Computed values

Ca-Hf codoped zincblende AlN with 16.7% and 16.7% of the cations replaced, respectively, stress-free, Al32Ca8Hf8N48 SQS supercell, one configuration by r2SCAN+rVV10 (remark: not checked against measurements) → energy difference from the wurtzite phase, E − E_wurtzite 74.1 meV per formula unit
halite-type AlN with boron replacing 16.7% of the host cations, stress-free, Al40B8N48 SQS supercell, one configuration by r2SCAN meta-GGA (remark: the same calculation in r2SCAN+rVV10 missed its lab check) → energy difference from the wurtzite phase, E − E_wurtzite 438.0 meV per formula unit
zinc blende Al0.83Sc0.17N with In on 16.7% of the cation sites, stress-free, one quasi-random Al32Sc8In8N48 cell by r2SCAN+rVV10 (remark: not checked against measurements) → energy difference from the wurtzite phase, E − E_wurtzite 61.2 meV per formula unit
zinc blende Al0.75Sc0.25N with Zn on 2.08% of the cation sites and O on 2.08% of the anion sites, stress-free, one quasi-random Al35Sc12ZnN47O cell by r2SCAN meta-GGA (remark: not checked against measurements) → energy difference from the wurtzite phase, E − E_wurtzite 98.4 meV per formula unit
cubic zinc-blende AlN with 8.33% of the cations substituted by Lu, stress-free, Al44Lu4N48 SQS supercell, one configuration by HSE06 on r2SCAN+rVV10 geometries (remark: not checked against measurements) → energy difference from the wurtzite phase, E − E_wurtzite 64.5 meV per formula unit
rock-salt AlN co-doped with 33.3 at.% Mg and 16.7 at.% Ta (cation basis), stress-free, Al24Mg16Ta8N48 SQS supercell, one configuration by GGA-PBEsol (remark: the same calculation in r2SCAN+rVV10 missed its lab check) → energy difference from the wurtzite phase, E − E_wurtzite -52.6 meV per formula unit
halite-type AlN with yttrium replacing 50% of the host cations, stress-free, Al24Y24N48 SQS supercell, one configuration by r2SCAN+rVV10 (remark: this method missed its lab check) → energy difference from the wurtzite phase, E − E_wurtzite 203.9 meV per formula unit
GaN in the flat-layer P6_3/mmc-type hexagonal structure (planarity imposed), with Sr on 8.33% and Ti on 8.33% of cation sites, stress-free, Ga40Sr4Ti4N48 SQS supercell, one configuration by r2SCAN+rVV10 (remark: not checked against measurements) → energy difference from the wurtzite phase, E − E_wurtzite 395.1 meV per formula unit
halite-type GaN with indium replacing 16.7% of the host cations, stress-free, Ga40In8N48 SQS supercell, one configuration by HSE06 on r2SCAN+rVV10 geometries (remark: the same calculation in r2SCAN+rVV10 missed its lab check) → energy difference from the wurtzite phase, E − E_wurtzite 897.5 meV per formula unit
rock salt ZnO with Li on 25% of the cation sites and Sc on 25% of the cation sites, stress-free, one quasi-random Zn24Li12Sc12O48 cell by r2SCAN+rVV10 (remark: this method missed its lab check) → energy difference from the wurtzite phase, E − E_wurtzite -134.7 meV per formula unit
Li-In codoped zincblende ZnO with 8.33% and 8.33% of the cations replaced, respectively, stress-free, Zn40Li4In4O48 SQS supercell, one configuration by r2SCAN+rVV10 (remark: not checked against measurements) → energy difference from the wurtzite phase, E − E_wurtzite 10.3 meV per formula unit
GaN in the flat-layer P6_3/mmc-type hexagonal structure (planarity imposed), with Zn on 8.33% and Ta on 4.17% of cation sites, stress-free, Ga42Zn4Ta2N48 SQS supercell, one configuration by HSE06 on r2SCAN+rVV10 geometries (remark: not checked against measurements) → energy difference from the wurtzite phase, E − E_wurtzite 415.1 meV per formula unit